Computed values

| formula | symmetry | case | theory | remark | result |
|---|---|---|---|---|---|
| CoO6PtSr3 | C2/c | - | HSE | - | optical permittivity ε_opt 4.19; optical index n 2.05; optical anisotropy Δn 0.141; reflectivity below the band gap 0.118; electronic polarisability 18.4 Å³ per formula unit |
| F5MoSn | C2/c | - | r2SCAN+U | - | energy above hull (E_hull) 25 meV/atom; ρ 4.83 g cm⁻³; formation energy with SOC -2.604 eV/atom |
| NaCdAlF6 | Pnma | - | r²SCAN | - | one-dimensional r.m.s. amplitude of vibration of sodium atoms at 298 K 0.129 Å; one-dimensional r.m.s. amplitude of vibration of cadmium atoms at 298 K 0.094 Å; one-dimensional r.m.s. amplitude of vibration of aluminum atoms at 298 K 0.084 Å; one-dimensional r.m.s. amplitude of vibration of fluorine atoms at 298 K 0.118 Å |
| Ca2GaO6V | P2_1/c | evaluated at temperature T = 300 K | r²SCAN | - | frequency below which phonons contribute 50% of κL 90 1/cm; frequency below which phonons contribute 90% of κL 255 1/cm |
| Mg3Se2Te | Cc | CB electrons | HSE06 + SOC | - | thermopower S with 1e+18 carriers/cm³ at room temperature -288 μV K⁻¹; thermopower S with 1e+19 carriers/cm³ at room temperature -116 μV K⁻¹; thermopower S with 1e+20 carriers/cm³ at room temperature -32 μV K⁻¹ |
| MoN2 | P6_3/mmc | - | r2SCAN + SOC | The undoped crystal's own electrons and holes change the coefficient by 10 μV/K or more up to 10¹⁸ per cm³ at 900 K, and the second set's often at heavier doping and lower temperature too. Those values hang on the gap, and on giving electrons and holes the same relaxation time. r2SCAN usually makes a gap too narrow. HSE06 gives these bands a gap of 1.50 eV | relaxation-time-normalized electrical conductivity of the undoped crystal at 600 K 0.00018 ×10¹⁸ per Ω m s; relaxation-time-normalized electrical conductivity of the undoped crystal at 900 K 0.015 ×10¹⁸ per Ω m s |
| Cu3VTe2S2 | Cmm2 | - | r²SCAN | - | one-dimensional r.m.s. amplitude of vibration of copper atoms at 0 K 0.049 Å; one-dimensional r.m.s. amplitude of vibration of vanadium atoms at 0 K 0.040 Å; one-dimensional r.m.s. amplitude of vibration of tellurium atoms at 0 K 0.038 Å; one-dimensional r.m.s. amplitude of vibration of sulfur atoms at 0 K 0.050 Å |
| NaPSr | P-62m | - | r2SCAN+rVV10 and r2SCAN | - | main Raman peak position 93 1/cm; percentage share of the strongest Raman line in the spectrum's area 31; Raman efficiency of the strongest peak 370 ×10⁻⁹ per cm per sr; total Raman scattering efficiency 1200 ×10⁻⁹ per cm per sr; average high-frequency dielectric constant ε∞ 6.70 |
| MnN2S2 | P-1 | - | r2SCAN+rVV10 and PBEsol+U | - | low-frequency dielectric constant 12.7 |
| FInSe | C2/m | - | r2SCAN and r2SCAN+rVV10 | - | low-frequency dielectric constant 12.8 |
| Ba3Cu2O5 | Immm | - | r²SCAN | - | phonon free energy Fph(50 K) 43 meV/atom; phonon free energy Fph(100 K) 40 meV/atom; phonon free energy Fph(200 K) 25 meV/atom; phonon free energy Fph(298 K) 1 meV/atom; phonon free energy Fph(600 K) -114 meV/atom; phonon free energy Fph(1000 K) -325 meV/atom |
| Pr4O4Se3 | Amm2 | at 300 K | r²SCAN | - | median vg (heat carriers, highest-κ direction) 1.6 km s⁻¹; median lifetime of heat-carrying phonons along the direction of highest thermal conductivity 8.6 ps |